First-principles data

Compound & Case & Theory & Remark & Result \\
\hline
the reaction Ru(CH2CHCH2)2(cod)* → Ru(CH2CHCH2)(CH2CHCH)(cod)* + H* on Ru(0001) precovered with 10.1 H per nm² & 1.59 nm² cell, cod: 1,5-cyclooctadiene & optB88-vdW//rev-vdW-DF2 & the same calculation in rev-vdW-DF2 missed its lab check on clean surfaces' barriers; the search may have missed a lower arrangement of the layer; the barrier may be too low, as DFT didn't follow the whole path & activation energy (E$_{a}$) relative to the adsorbed reactant state 0.49 eV; transition-state destabilization relative to the clean surface, both energies referenced to the gas (positive = less stable) 0.36 eV \\
the reaction Nb(CH3)3Cl2* → Nb(CH3)3Cl* + Cl* on Si-terminated NbSi2(10-12) precovered with 5.2 I per nm² & 1.53 nm² cell & r2SCAN+rVV10//rev-vdW-DF2 & the same calculation in rev-vdW-DF2 missed its lab check on clean surfaces' barriers; the surface itself rearranges; the layer rearranges into a higher form than its reference, and a lower one may exist & activation energy (E$_{a}$) relative to the adsorbed reactant state 1.95 eV; E$_{a}$,app (from the gas-phase reactant) 1.27 eV \\
bond scission in Ta(CH$_{3}$)$_{2}$(NH)Cl* to give Ta(CH$_{3}$)$_{2}$Cl* and NH* on the N-terminated ε-TaN(10$\bar{1}$1) slab & - & optB88-vdW//rev-vdW-DF2 & the same calculation in rev-vdW-DF2 missed its lab check & activation energy (E$_{a}$) relative to the adsorbed reactant state 0.84 eV \\
reaction MoH2Cp2* → MoHCp2* + H* on Si-terminated tetragonal MoSi2(112) precovered with 3.6 N(CH3)2 per nm² & 1.65 nm² cell & r2SCAN+rVV10//rev-vdW-DF2 & the same calculation in rev-vdW-DF2 missed its lab check on clean surfaces' barriers & activation energy (E$_{a}$) relative to the adsorbed reactant state 0.75 eV \\
the reaction AlH2(Me-amd)* → AlH(Me-amd)* + H* on Al-terminated NiAl(100) & Me-amd: N,N'-dimethylacetamidinate & optB88-vdW//rev-vdW-DF2 & the same calculation in rev-vdW-DF2 missed its lab check & activation energy (E$_{a}$) relative to the adsorbed reactant state 0.61 eV; E$_{a}$,app (from the gas-phase reactant) -3.16 eV \\
dissociation of adsorbed CCHC to adsorbed CHC and C on the Rh(111) surface with atomic carbon preadsorbed at a coverage of 4.0 nm⁻² & 1.01 nm² cell & r2SCAN+rVV10//rev-vdW-DF2 & the same calculation in rev-vdW-DF2 missed its lab check on clean surfaces' barriers; the layer rearranges into a higher form than its reference, and a lower one may exist; the slab's lower magnetic state isn't used & activation energy (E$_{a}$) relative to the adsorbed reactant state 1.47 eV; reverse barrier referenced to the products adsorbed separately 0.99 eV; transition-state destabilization relative to the clean surface, both energies referenced to the gas (positive = less stable) 0.98 eV \\
the reaction HCHO* → CH2* + O* on Al/Cu-terminated θ-CuAl2(101) & - & RPBE//rev-vdW-DF2 & - & activation energy (E$_{a}$) relative to the adsorbed reactant state 0.91 eV; E$_{a}$,app (from the gas-phase reactant) -0.01 eV \\
reaction Ir(EtCp)(cod)* → Ir(cyclo[C(CHCH3)CHCHCHCH])(cod)* + H* on Ir(211) precovered with 5.5 H per nm² & 1.82 nm² cell, cod: 1,5-cyclooctadiene & optB88-vdW//rev-vdW-DF2 & the same calculation in rev-vdW-DF2 missed its lab check on clean surfaces' barriers; an adsorbate's ring lies on the surface, and has nearly left its metal & activation energy (E$_{a}$) relative to the adsorbed reactant state 0.77 eV \\
SiCl$_{4}$* scission to SiCl$_{3}$* + Cl* over Ni-terminated δ-phase Ni$_{2}$Si (100) (lattice axes b < a < c) carrying 2.9 preadsorbed CH$_{2}$CHCH$_{2}$ per nm² & 1.05 nm² cell & rev-vdW-DF2 & this method missed its lab check on clean surfaces' barriers; the layer rearranges into a higher form than its reference, and a lower one may exist & activation energy (E$_{a}$) relative to the adsorbed reactant state 0.96 eV; E$_{a}$,app (from the gas-phase reactant) 0.48 eV \\
formation of HCOO* and H* from HCOOH* on the Mo(321) slab with Cp preadsorbed at a surface density of 2.4 nm⁻² & 1.67 nm² cell & optB88-vdW//rev-vdW-DF2 & the same calculation in rev-vdW-DF2 missed its lab check on clean surfaces' barriers; the layer has a lower arrangement that the search missed & activation energy (E$_{a}$) relative to the adsorbed reactant state 0.34 eV; reverse barrier referenced to the products adsorbed separately 1.66 eV \\
decomposition of adsorbed SiHCl$_{3}$ to adsorbed SiCl$_{3}$ and adsorbed H on silicon-terminated TaSi$_{2}$(10$\bar{1}$2) with 11.8 preadsorbed silicon atoms per square nanometer & 1.53 nm² cell & r2SCAN+rVV10//rev-vdW-DF2 & the same calculation in rev-vdW-DF2 missed its lab check on clean surfaces' barriers & activation energy (E$_{a}$) relative to the adsorbed reactant state 0.74 eV; E$_{a}$,app (from the gas-phase reactant) 0.25 eV \\
reaction HCl* → Cl* + H* on Si-terminated NiSi$_{2}$(111) precovered with 5.2 Cl per nm² & 1.15 nm² cell & RPBE//rev-vdW-DF2 & - & activation energy (E$_{a}$) relative to the adsorbed reactant state 0.49 eV; reverse barrier referenced to the products adsorbed separately 1.34 eV; transition-state destabilization relative to the clean surface, both energies referenced to the gas (positive = less stable) 0.08 eV \\
the reaction HfF2* → HfF* + F* on Si-terminated HfSi(210) (axes b < c < a) & - & RPBE//rev-vdW-DF2 & the barrier may be too low, as DFT didn't follow the whole path & activation energy (E$_{a}$) relative to the adsorbed reactant state 1.42 eV \\
the reaction cyclo[CCCHCHCH]* → CHCHCCCH* on Co/Si-terminated CoSi2(110) & - & r2SCAN+rVV10//rev-vdW-DF2 & the same calculation in rev-vdW-DF2 missed its lab check; the surface itself rearranges; the barrier may be far too high, as the path may not begin at the reactant's lowest pose & activation energy (E$_{a}$) relative to the adsorbed reactant state 1.84 eV \\
reaction AlH2(iPr-amd)* → AlH(iPr-amd)* + H* on Al-terminated Ni2Al3(10-11) & iPr-amd: N,N'-diisopropylacetamidinate & optB88-vdW//rev-vdW-DF2 & the same calculation in rev-vdW-DF2 missed its lab check & activation energy (E$_{a}$) relative to the adsorbed reactant state 0.52 eV; E$_{a}$,app (from the gas-phase reactant) -1.75 eV \\
reaction SiHCl3* → SiHCl2* + Cl* on Si-terminated PtSi(011) (axes b < a < c) precovered with 3.8 PF3 per nm² & 1.58 nm² cell & RPBE//rev-vdW-DF2 & the layer has a lower arrangement that the search missed; the barrier may be too high, as the path starts above the reactants' lowest state; the layer rearranges into a higher form than its reference, and a lower one may exist; the saddle is mainly another motion than the bond's breaking; the reactant is unbound in this method, so this means little & activation energy (E$_{a}$) relative to the adsorbed reactant state 1.12 eV \\
surface reaction AlClI$_{3}$* → AlClI$_{2}$* + I* on aluminum-terminated D023-ZrAl$_{3}$(110) & - & optB88-vdW//rev-vdW-DF2 & the same calculation in rev-vdW-DF2 missed its lab check; an earlier saddle may be higher & activation energy (E$_{a}$) relative to the adsorbed reactant state 0.05 eV \\
reaction Ti(NH2)Cp2* → Ti(NH2)(Cp)* + (Cp)* on N/Ti-terminated TiN(100) & - & RPBE//rev-vdW-DF2 & - & activation energy (E$_{a}$) relative to the adsorbed reactant state 0.04 eV \\
the reaction cyclo[CCCHCHCHCH]* → cyclo[CCCCHCHCH]* + H* on Si-terminated tetragonal WSi2(112) precovered with 14.5 Si per nm² & 1.24 nm² cell & optB88-vdW//rev-vdW-DF2 & the same calculation in rev-vdW-DF2 missed its lab check on clean surfaces' barriers; the surface itself rearranges; an adsorbed state may be short-lived; the barrier may be far too high, as the path may not begin at the reactant's lowest pose; the search may have missed a lower arrangement of the layer & activation energy (E$_{a}$) relative to the adsorbed reactant state 2.44 eV \\
reaction Al(acac)(CH3)2* → Al(CH3)2* + acac* on Al/Cu-terminated η2-CuAl(001) (axes b < c < a) & acac: acetylacetonate & optB88-vdW//rev-vdW-DF2 & the same calculation in rev-vdW-DF2 missed its lab check; only an estimate, as no saddle converged & activation energy (E$_{a}$) relative to the adsorbed reactant state 1.46 eV; E$_{a}$,app (from the gas-phase reactant) -0.97 eV \\
the reaction Ti(CH3)2* → Ti(CH3)* + CH3* on Si-terminated C49-TiSi2(021) (axes a < c < b) & - & rev-vdW-DF2 & this method missed its lab check; a bond is so stretched that an adsorbate may be little more than its pieces & activation energy (E$_{a}$) relative to the adsorbed reactant state 0.01 eV \\
the reaction Ru(tmm)(CO)3* → Ru(CO)3* + tmm* on Al-terminated RuAl(100) precovered with 5.0 C2H5 per nm² & 1.61 nm² cell, tmm: trimethylenemethane & optB88-vdW//rev-vdW-DF2 & the same calculation in rev-vdW-DF2 missed its lab check on clean surfaces' barriers; DFT didn't follow the whole path & activation energy (E$_{a}$) relative to the adsorbed reactant state 1.66 eV; E$_{a}$,app (from the gas-phase reactant) 1.13 eV \\
reaction Pt(CH3)2(Cp)* → Pt(CH3)(Cp)* + CH3* on Pt(111) & - & rev-vdW-DF2 & this method missed its lab check; an adsorbate's ring lies on the surface, and has nearly left its metal & activation energy (E$_{a}$) relative to the adsorbed reactant state 0.58 eV \\
RhF$_{6}$* → RhF$_{5}$* + F* on Al/Rh-terminated RhAl(110) with 4.0 preadsorbed C$_{2}$H$_{5}$ per nm² & 1.01 nm² cell & optB88-vdW//rev-vdW-DF2 & the same calculation in rev-vdW-DF2 missed its lab check on clean surfaces' barriers; the layer rearranges into a higher form than its reference, and a lower one may exist; an adsorbed state may be short-lived; it may split as it lands & activation energy (E$_{a}$) relative to the adsorbed reactant state 0.04 eV \\
decomposition of adsorbed MoO(HCl)(NH$_{2}$)Cl$_{3}$ to adsorbed MoO(NH$_{2}$)Cl$_{3}$ and HCl over the Mo/N-terminated (001) surface of β-Mo$_{2}$N & - & rev-vdW-DF2 & this method missed its lab check; only an estimate, as no saddle converged & activation energy (E$_{a}$) relative to the adsorbed reactant state 0.21 eV \\
reaction cyclo[C(CHCH)CHCHCHCH]* → CHCHCHCHCCHCH* on Ni/Si-terminated NiSi(010) (axes b < a < c) & - & r2SCAN+rVV10//rev-vdW-DF2 & the same calculation in rev-vdW-DF2 missed its lab check & activation energy (E$_{a}$) relative to the adsorbed reactant state 1.20 eV \\
Ti$_{5}$Si$_{3}$(0001), Si/Ti-terminated: cyclo[CH$_{2}$CH$_{2}$CH$_{2}$CH$_{2}$CH$_{2}$CH]* → cyclo[CH$_{2}$CH$_{2}$CH$_{2}$CH$_{2}$CHCH]* + H* & - & optB88-vdW//rev-vdW-DF2 & the same calculation in rev-vdW-DF2 missed its lab check; the program warned about an electronic state & activation energy (E$_{a}$) relative to the adsorbed reactant state 0.97 eV \\
the reaction Si3H8* → SiH3SiHSiH3* + H* on Co/Si-terminated CoSi(100) precovered with 1.9 (EtCp) per nm² & 1.56 nm² cell & rev-vdW-DF2 & this method missed its lab check on clean surfaces' barriers; it may split as it lands; the barrier may be too high, as the path starts above the reactants' lowest state & activation energy (E$_{a}$) relative to the adsorbed reactant state 0.53 eV \\
reaction Hf(N(CH3)2)(NH2)(Cp)* → Hf(HN(CH3)2)Cp(NH)* on Hf/N-terminated HfN(100) & - & RPBE//rev-vdW-DF2 & - & activation energy (E$_{a}$) relative to the adsorbed reactant state 1.83 eV \\
Si loss from SiC(CH$_{3}$)(NCH$_{3}$)$_{2}$* to give Me-amd* + Si* on the Ni(111) facet & Me-amd: N,N'-dimethylacetamidinate & optB88-vdW//rev-vdW-DF2 & the same calculation in rev-vdW-DF2 missed its lab check; the saddle has no imaginary mode on a rigid slab & activation energy (E$_{a}$) relative to the adsorbed reactant state 0.11 eV \\